Ga substituting for Zn (GaZn) in AsFrZn [P-6m2] (1 out of 12) was studied in PET-MAD-S 1.6 (machine-learned potential), where its energy of substitution equals 0.09 eV.

P substituting for N (PN) in FK2N2 [P-1] (1 out of 14) was studied in HSE06, where its energy of substitution equals -0.15 eV.

Within PBEsol, Li substituting for Cu (LiCu) (site 2 of 5) in AlCu7Y2 [P-4m2] (1 out of 28) is found to have an energy of substitution of 0.12 eV.

Bi substituting for vanadium (Bi(V)) in L12 Pd3V (1 out of 8) was studied in MS-B86bl (remark: not the ground state; doubtful: it includes the strain energy of another functional's geometry), where its energy of substitution equals 0.01 eV.

Within BEEF-vdW, Au substituting for Pt (Au(Pt)) in FePtRuV [Pmmm] (1 out of 8) (remark: doubtful: it includes the strain energy of another functional's geometry) is found to have an energy of substitution of 1.07 eV.

Within PBEsol, Nb substituting for vanadium (Nb(V)) in O7Sr2V2 [C2/m] (1 out of 6) (remark: doubtful: two programs disagree under PBEsol) is found to have an energy of substitution of -0.42 eV.

Within MACE-MPA-0 (machine-learned potential), Si substituting for P (SiP) in Ag3PSe4 [Pmn21] (1 out of 4) is found to have an energy of substitution of -1.07 eV.

Within HSE06, Pt substituting for Pb (PtPb) in pyrite-type O2Pb (1 out of 8) (remark: doubtful: it includes the strain energy of another functional's geometry) is found to have an energy of substitution of 1.04 eV.